compound & case & theory & remark & result \\
\hline
bare NiAl(110) surface & surface Ni atom (bonded to 6 Al and 4 Ni, and to P of the adsorbate; level with the adsorbate-free surface's top heavy atom) beside intact adsorbed PH3, adsorbate coverage of 1.08 per nm² & RPBE ΔSCF on r2SCAN+rVV10 geometries & its lab check passed, but had no case like this & binding energy E$_{b}$ of the nickel 2p3/2 level with respect to the Fermi energy after calibration to one experimental line 853.20 eV; XPS chemical shift of Ni 2p3/2 from the substrate component 0.33 eV \\
bare Pnma-NiSi(010) (shortest cell edge along b) & surface Ni atom (bonded to 4 Si, and to Mo of the adsorbate; 0.1 Å below the adsorbate-free surface's top heavy atom) beside reacted MoF6 (split into F4Mo (on Ni and Si) and 2 × F (on Si)), adsorbate coverage of 0.89 per nm² & RPBE ΔSCF on r2SCAN+rVV10 geometries & its lab check passed, but had no case like this; the thin slab distorts; the surface is metastable, as it has a lower form; its calibration, in a metal, may not carry over; other products may be lower & binding energy E$_{b}$ of the nickel 2p3/2 level with respect to the Fermi energy after calibration to one experimental line 852.85 eV \\